Calculated properties

## AuAg$_3$In$_2$ (Amm2)
DFT (LDA) results
remark: doubtful: it includes the strain energy of another functional's geometry
formation enthalpy: -0.07 eV/atom